Simulation summary

compound, case, functional, quadrupole coupling eQVzz/h of ¹⁴N [MHz], net spin on the atom (in its Voronoi cell) [electrons]
2H-AlN, "Y–N complex (Y_Al–N_i), charge +1, spin 1, about C1 symmetry, nucleus: N with 1 N at 1.25 Å, 2 Al at 1.81 to 2.30 Å and 1 Y at 2.31 Å, part of the defect and with the most spin", r²SCAN on HSE06 geometries, -0.73, 0.918
β-Si3N4, "interstitial Rh, charge 0, spin 1/2, about C1 symmetry, nucleus: N with 3 Si at 1.74 to 1.76 Å and 1 Rh at 2.43 Å, 2.43 Å from the atom with the most spin", r²SCAN on HSE06 geometries, -1.55, 0.015